Calculated properties

ωB97M-V//ωB97X-D3(BJ) run on the gas-phase dissociation CoCp(C2H4)2⁺ → CoCp(C2H4)⁺ + C2H4 (remark: not checked against measurements; the double hybrid and the other functionals disagree) finished: dissociation energy at 0 K = 0.86 eV
ωB97M-V//ωB97X-D3(BJ) run on reaction CuFCl⁺(g) → CuF(g) + Cl⁺(g) (remark: not checked against measurements; the double hybrid and the other functionals disagree; a ground state's spin is unsure) finished: dissociation energy at 0 K = 4.23 eV
ωB97M-V//ωB97X-D3(BJ) run on dissociation of TaF2(NH2)⁻ into TaF(NH2) and F⁻ in the gas phase (remark: not checked against measurements; a ground state's spin is unsure) finished: dissociation energy at 0 K = 3.71 eV
ωB97M-V//ωB97X-D3(BJ) run on gas-phase dissociation MoCl3(NEtMe)⁻ → MoCl3 + NEtMe⁻ (remark: not checked against measurements) finished: dissociation energy at 0 K = 4.47 eV
ωB97M-V//ωB97X-D3(BJ) run on gas-phase dissociation Ni(CNMe)⁺ → Ni + CNMe⁺, CNMe: methyl isocyanide (remark: not checked against measurements; unsure, as CCSD(T) disagrees; the double hybrid and the other functionals disagree) finished: dissociation energy at 0 K = 6.96 eV
ωB97M-V//ωB97X-D3(BJ) run on gas-phase dissociation c-C4F6⁺ → C4F5 (SMILES F[C]1C(F)=C(F)C1(F)F) + F⁺, parent molecule: hexafluorocyclobutene (remark: not checked against measurements) finished: dissociation energy at 0 K = 11.49 eV
ωB97M-V//ωB97X-D3(BJ) run on gas-phase dissociation SiH(NMe2)⁺ → SiH⁺ + NMe2 (remark: not checked against measurements) finished: dissociation energy at 0 K = 3.73 eV
ωB97M-V//ωB97X-D3(BJ) run on fragmentation of gaseous GeH2(NH2)⁺ to GeH(NH2)⁺ and a neutral H atom (remark: not checked against measurements) finished: dissociation energy at 0 K = 3.53 eV
ωB97M-V//ωB97X-D3(BJ) run on gas-phase reaction IrCl3Br⁻ → IrCl2Br⁻ + Cl (remark: not checked against measurements; a ground state's spin is unsure) finished: dissociation energy at 0 K = 3.31 eV
ωB97M-V//ωB97X-D3(BJ) run on fragmentation of gas-phase GaCl(PH3)⁺ to PH3⁺ and neutral GaCl (remark: not checked against measurements) finished: dissociation energy at 0 K = 1.59 eV
ωB97M-V//ωB97X-D3(BJ) run on gas-phase dissociation HfCp(NMe2)3⁺ → Hf(NMe2)3⁺ + Cp (remark: not checked against measurements) finished: dissociation energy at 0 K = 2.93 eV
ωB97M-V//ωB97X-D3(BJ) run on gas-phase dissociation SiH(OMe)⁺ → SiH⁺ + OCH3 (remark: not checked against measurements) finished: dissociation energy at 0 K = 3.96 eV
ωB97M-V//ωB97X-D3(BJ) run on the gas-phase dissociation Hf(NH2)(NMe2)3⁺ → Hf(NMe2)3 + NH2⁺ (remark: not checked against measurements) finished: dissociation energy at 0 K = 8.78 eV
ωB97M-V//ωB97X-D3(BJ) run on the gas-phase dissociation Mg(vinyl)2⁻ → Mg(vinyl) + C2H3⁻ (remark: not checked against measurements) finished: dissociation energy at 0 K = 2.61 eV
ωB97M-V//ωB97X-D3(BJ) run on the gas-phase dissociation tBuCHO⁺ → (CH3)2CCHO + CH3⁺, parent molecule: 2,2-dimethylpropanal (remark: not checked against measurements) finished: dissociation energy at 0 K = 3.52 eV
ωB97M-V//ωB97X-D3(BJ) run on dissociation of FeCl⁺ into Fe and Cl⁺ in the gas phase (remark: not checked against measurements) finished: dissociation energy at 0 K = 8.50 eV